Computed values

At the r2SCAN+rVV10 + SOC level, a pair of neighbouring P_Se substitutional defects in the same plane of a free-standing 2H-WSe2 monolayer (remark: a carrier spreads over the cell; such values missed their lab check) shows an acceptor ionization energy (−/0) of 0.32 eV, a (−/0) charge transition level below the CBM of 1.09 eV and a charge-state transition energy E(0/-1) on the absolute vacuum scale of -4.77 eV. According to r2SCAN+rVV10, Si_Sn in free-standing puckered monolayer SnS (remark: the same atoms are lower as another defect; an unsure charge correction; such values missed their lab check) has a (2−/0) charge transition level above the VBM of 2.09 eV, a (2−/0) charge transition level below the CBM of -0.22 eV and a charge-state transition energy E(0/-2) on the absolute vacuum scale of -2.86 eV. According to hybrid DFT (HSE06), the Li_i–Be_Ga pair in beta-gallium(III) oxide (global-minimum configuration found for each charge state) (remark: not checked against measurements) has a (0/+) charge transition level above the VBM of 0.53 eV, a pressure coefficient of the (+1/0) transition level relative to the valence band maximum of -5 meV/GPa and a pressure coefficient of EC − ε(+1/0) of 51 meV/GPa. According to HISS, N on O's site next to Sn on In's site in InGaZnO4 in P2/m (with its cations ordered, on the In site with 6 O neighbours at a mean 2.19 Å and the O site with 1 Ga + 3 In neighbours at a mean 2.15 Å, net spin 1 μB at charge +3 and 2 μB at charge +2, in a metastable form at charge +2) (remark: it has rearranged away from the named sites; one charge is never the lowest (negative U); the pair isn't bound at some charges; this method missed its lab check) has a (2+/3+) charge transition level above the VBM of 3.43 eV and a (2+/3+) charge transition level below the CBM of 0.61 eV. At the DD-r2SCAN level, F on O's site next to a vacancy of O in α-quartz SiO2 in P3221 (net spin 0 μB at charge +1 and 1 μB at charge 0) shows a (0/+) charge transition level above the VBM of 6.72 eV and a donor ionization energy (0/+) of 3.86 eV. According to r2SCAN+rVV10 with HSE06 band edges, Ir on Al's site in In3AlAs4 in P-43m (an ordered alloy) (remark: spin-orbit coupling matters here, and is left out; less sure for a partly filled d or f shell) has a (+/2+) charge transition level above the VBM of 0.34 eV, a (+/2+) charge transition level below the CBM of 0.70 eV, a (0/+) charge transition level above the VBM of 0.69 eV and a donor ionization energy (0/+) of 0.35 eV. At the PBEsol on r2SCAN geometries level, an added Zn atom in a-SrTiO3 (energetically preferred site of each cell, arithmetic mean over cells) (remark: not checked against measurements; a learned potential made the glass; a charge between them is left out, as it didn't stay on the guest) shows a (0/2+) charge transition level above the VBM of 2.73 eV. At the hybrid DFT (HSE06) level, the Zn_Si–Al_Si pair in diamond cubic silicon in Fd-3m (global-minimum configuration found for each charge state) shows an acceptor ionization energy (−/0) of 0.20 eV, a pressure coefficient of the (0/-1) transition level relative to the valence band maximum of -6 meV/GPa and a pressure coefficient of EC − ε(0/-1) of -12 meV/GPa. According to G0W0@r2SCAN + r2SCAN relaxation energies, an Au_i center in Al7BN8 in Cm (ordered alloy) (remark: a lower state may be missing; spin-orbit coupling matters here, and is left out; less sure for a partly filled d or f shell; the host's gap may be too narrow; not converged with the cell's size; not checked against measurements) has a (−/+) charge transition level above the VBM of 3.98 eV. At the hybrid DFT (HSE06) level, a Pt_i center in B-niobium(V) oxide (remark: a lower state may be missing; spin-orbit coupling matters here, and is left out; less sure for a partly filled d or f shell; a charge may not be stable; the host's gap is unsure; this method missed its lab check) shows a (4+/5+) charge transition level above the VBM of 0.46 eV and a (4+/5+) charge transition level below the CBM of 3.62 eV. According to hybrid DFT (HSE06), vanadium (V, which isn't a vacancy) on Ta's site in ferroelectric LiTaO3 in R3c (remark: a less sure level; less sure for a partly filled d or f shell; the carriers may be the host's own; a charge may not be stable; the host's gap is unsure; this method missed its lab check) has a (0/2+) charge transition level above the VBM of 1.32 eV and a (0/2+) charge transition level below the CBM of 4.10 eV. At the DD-r2SCAN level, the Li_Ga–As_N pair in wurtzite gallium(III) nitride in P6_3mc (global-minimum configuration found for each charge state) (remark: its two charges lie on unlike sites or axes; not checked against measurements) shows an acceptor ionization energy (−/0) of 1.49 eV, a pressure coefficient of the (0/-1) transition level relative to the valence band maximum of 26 meV/GPa and a pressure coefficient of EC − ε(0/-1) of 11 meV/GPa. At the HSE06 + a hydrogenic model with r2SCAN's band mass level, a K_Pb center in rock-salt lead(II) sulfide (remark: spin-orbit coupling matters here, and is left out; this method missed its lab check) shows an acceptor ionization energy (−/0) of 0.00 eV and a (−/0) charge transition level below the CBM of 0.80 eV. At the hybrid DFT (HSE06) level, the Sn_In–Mg_In pair in c-indium(III) oxide (global-minimum configuration found for each charge state) (remark: not checked against measurements) shows a (0/+) charge transition level above the VBM of 0.51 eV, a pressure coefficient of the (+1/0) transition level relative to the valence band maximum of -4 meV/GPa and a pressure coefficient of EC − ε(+1/0) of 42 meV/GPa. At the DFT (r2SCAN) level, Ca on Hf's site next to interstitial H in monoclinic HfO2 in P21/c (net spin 1 μB at charge -2 and 0 μB at charge -3, in a metastable form at charge -2) (remark: one charge is never the lowest (negative U); the pair isn't bound at some charges; this method missed its lab check) shows a (3−/2−) charge transition level above the VBM of 2.31 eV and a (3−/2−) charge transition level below the CBM of 2.28 eV. At the DFT (r2SCAN) level, the Y_Al–Hf_Al pair in alpha-aluminum oxide (global-minimum configuration found for each charge state) (remark: its two charges lie on unlike sites or axes; not checked against measurements) shows an acceptor ionization energy (−/0) of 6.67 eV, a pressure coefficient of the (0/-1) transition level relative to the valence band maximum of 22 meV/GPa and a pressure coefficient of EC − ε(0/-1) of 28 meV/GPa. According to hybrid DFT (HSE06), a P_Si center in zircon (ZrSiO4) (total magnetic moment 0 μB for q = +1 and 1 μB for q = 0) (remark: one charge is never the lowest (negative U)) has a (0/+) charge transition level above the VBM of 5.96 eV and a donor ionization energy (0/+) of 0.50 eV. At the DFT (r2SCAN) level, a P_i center in 3C-gallium(III) phosphide (total magnetic moment 1 μB for q = 0 and 0 μB for q = -1) (remark: this method missed its lab check) shows an acceptor ionization energy (−/0) of 1.00 eV and a (−/0) charge transition level below the CBM of 0.85 eV. At the DFT (r2SCAN) level, the W_Hf–Sr_Hf pair in HZO (HfZrO4) in Pc (ordered alloy, ground-state structure in each charge state) (remark: not checked against measurements) shows an acceptor ionization energy (−/0) of 2.81 eV, a pressure coefficient of the (0/-1) transition level relative to the valence band maximum of 6 meV/GPa and a pressure coefficient of EC − ε(0/-1) of 7 meV/GPa. According to DD-RSH-CAM, a Hf_Sb center in stibnite antimony sulfide (substitutional on Wyckoff letter c (multiplicity 4), sulfur coordination number 5, mean neighbour distance 2.70 Å) (remark: spin-orbit coupling matters here, and is left out; less sure for a partly filled d or f shell; this method missed its lab check) has a (−/+) charge transition level above the VBM of 1.44 eV and a (−/+) charge transition level below the CBM of 0.38 eV. At the DFT (r2SCAN) level, the V_Sb–Si_Sb pair in zinc-blende gallium antimonide (global-minimum configuration found for each charge state) (remark: one charge would lose its carrier to a band; not checked against measurements) shows a (0/2+) charge transition level above the VBM of -0.17 eV, a pressure coefficient of the (+2/0) transition level relative to the valence band maximum of -133 meV/GPa and a pressure coefficient of EC − ε(+2/0) of 274 meV/GPa. According to r2SCAN+rVV10 on r2SCAN geometries, an added Ga atom in a-HfO2 (energetically preferred site of each cell, arithmetic mean over cells) (remark: not checked against measurements; a learned potential made the glass; charge or spin leaves the guest in some cells) has a (0/+) charge transition level above the VBM of 3.49 eV. According to DFT (r2SCAN), the P_In–Be_In pair in zinc-blende indium(III) phosphide in F-43m (global-minimum configuration found for each charge state) has an acceptor ionization energy (−/0) of 1.03 eV, a pressure coefficient of the (0/-1) transition level relative to the valence band maximum of 18 meV/GPa and a pressure coefficient of EC − ε(0/-1) of 67 meV/GPa. At the hybrid DFT (HSE06) level, the V_N–Y_Al pair in w-aluminum nitride (global-minimum configuration found for each charge state) (remark: not checked against measurements) shows a (0/+) charge transition level above the VBM of 3.76 eV, a pressure coefficient of the (+1/0) transition level relative to the valence band maximum of 3 meV/GPa and a pressure coefficient of EC − ε(+1/0) of 40 meV/GPa.